Crystal; Case; Functional; Remark; Strain derivative of the defect formation energy, dE_f/dε, for biaxial tension in the (001) plane, q = +1, E_F at the VBM [meV/%]; dE_f/dε for uniaxial stress ∥ [100] (ε > 0 in tension, q = +1, E_F = E_VBM, min. over orientations) [meV/%]; Maximum strain derivative of the defect formation energy over orientations, uniaxial tension along [100], charge state +1, Fermi level at the VBM [meV/%]
rhombohedral perovskite LaAlO₃; vanadium-for-Al substitution, in its lowest form at each charge; HSE; "rough, as the host's stress is far from linear; the supercell may bias an open shell's anisotropy; not checked against measurements"; -68; -19; -12